First-principles data

Calculations on NiZrTe2(010) (space group Cmce) (NM calculation) with r2SCAN+rVV10 yield an electron work function of 4.84 eV. With DFT-r2SCAN, we obtain for Ti2Nb3Mo4(01-13) (space group P-3m1) an electron work function of 3.68 eV.